Calculated properties

alpha-quartz SiO2 (space group P3221), B on Si's site next to S on O's site, charge 0, spin 1/2, about C1 symmetry / r²SCAN on HSE06 geometries / net spin on all the B atoms: 0.00 electrons / net spin on all the O atoms: 0.14 electrons / net spin on all the S atoms: 0.85 electrons / net spin on all the Si atoms: 0.00 electrons
bixbyite In$_2$O$_3$, Zn$_{\mathrm{In}}$-Al$_{\mathrm{In}}$, charge 0, spin 1/2, on the In site with 6 O at a mean 2.18 Å and the In site with 6 O at a mean 2.19 Å, about C1 symmetry, nucleus: In with 6 O at 2.13 to 2.27 Å, 4.89 Å from the atom with the most spin / HSE06 (remark: a lower, rearranged state exists; the isotropic part lacks core polarization) / isotropic ¹¹⁵In hyperfine coupling a: -23.1 MHz / axial ¹¹⁵In hyperfine coupling b (A∥ = a + 2b): 0.89 MHz
alpha-Al$_2$O$_3$ (space group R$\bar{3}$c), Ni$_{\mathrm{i}}$, total spin moment of 1 μB in the -1 charge state and 0 μB in the -2 charge state / HISS (remark: one charge is never the lowest (negative U); this method missed its lab check) / transition level above valence band (-1/-2): 7.51 eV / transition level below conduction band (-1/-2): 1.93 eV
bare GaAs (110) substrate, N atom (bonded to 2 C and Sn, and to Ga of the surface) of intact adsorbed Sn(NMe2)4, surface concentration Γ = 0.74 nm⁻² / PBEsol ΔSCF on r²SCAN+rVV10 geometries (remark: its lab check passed, but had no case like this; partly dissociated, with a bond stretched by over 18%) / core-level N 1s binding energy (from the vacuum level of the adsorbate-free surface, calibrated to one measured line): 403.83 eV
amorphous In-Ga oxide (In:Ga = 1:1), O atom (bonded to 3 In and 1 Ga; to 2 In and 1 Ga without the defect; 3.78 Å from the defect) at interstitial H (charge -1; as a hydroxyl; nearest metals Ga at 2.4 Å, In at 2.5 Å, In at 2.6 Å, Ga at 2.6 Å and Ga at 2.8 Å) / LAK on r²SCAN geometries (remark: such values missed their lab check; a learned potential made the glass; it may ionize in a larger cell; metals trap two of the electrons, and in HSE06 such forms are almost never as stable as charge +1; includes a lasting rearrangement of the glass) / quadrupole coupling C_Q of ¹⁷O: -3.29 MHz
polar orthorhombic HfO$_2$ (space group Pca2$_1$), Li$_{\mathrm{Hf}}$ / HSE06 (remark: the carriers may be the host's own; a charge may not be stable; the host's gap may be too narrow) / transition level above valence band (+3/+1): 0.70 eV / transition level below conduction band (+3/+1): 5.40 eV
GaP (F-43m) at a substitutional O doping level of 7.7×10²⁰ cm⁻³ (P-site dopant fraction x = 3.12%), neutral dopants on a regular lattice, r2SCAN cell of the dopant-free crystal, SOC off / r2SCAN (remark: not checked against measurements) / computed change in the band gap on doping (between the host-like band edges): 0.127 eV
second intermediate in Sc–O bond cleavage of ScF$_2$(H$_2$O)-OSc(OH)$_2$(H$_2$O) (Sc$_2$O$_3$ cluster model) by H$_3$PO$_4$ in water, 3 further explicit waters, etchant at 1 mol/L, a path on which the metal first binds the new group; at this point: with the bond whole and a new group other than water on the metal / ωB97M-V/SMD//B3LYP-D4 / Sc-O Wiberg bond order (bond to the leaving group): 0.21 / intrinsic atomic orbital charge on the central Sc: 1.42 e / intrinsic atomic orbital charge on the leaving O: -0.70 e